- tetragonal Ba<sub>3</sub>Hf<sub>2</sub>O<sub>7</sub> (I4/mmm), temperature: 300, grain: 20, mass of: Hf, mass: 91.2: Boltzmann equation in r2SCAN, with Hf's mass set to 91.2 average lattice thermal conductivity at 300 K for a grain size of 20 nm (BTE, r2SCAN, atomic mass of one element modified) 2.46 W/mK
- trigonal NdHfSbO<sub>6</sub> (P312), temperature: 300, grain: 20, mass of: Hf, mass: 122.0: Boltzmann equation in r2SCAN, with Hf's mass set to 122 average lattice thermal conductivity at 300 K for a grain size of 20 nm (BTE, r2SCAN, atomic mass of one element modified) 3.01 W/mK